DFT results

When near-interfacial V_O in an amorphous HfO2/InGaZn4O7 bilayer, both layers amorphous (depth in a-HfO2 = 0.2 Å, relative to interface 1) is calculated with HISS (remark: one site in one model; one charge is only metastable; the defect moves or rebonds away from this site; includes a wider rearrangement of the stack; a lower structure may be missing; the same calculation in HSE06 missed its lab check), the E(+2/+1) − EV, with EV of amorphous InGaZn4O7 is 6.03 eV.
When near-interfacial V_O in an amorphous Al2O3/InGaZn4O7 bilayer, both layers amorphous (d = 5.0 Å from interface 2 into a-InGaZn4O7, first shell 1 Ga / 3 In / 1 Zn) is calculated with TASK (remark: one site in one model; the glass itself may hold the carrier; not converged with the cell's size; a lower structure may be missing; the same calculation in HSE06 missed its lab check), the E(+2/0) − EV, with EV of amorphous InGaZn4O7 is 1.55 eV.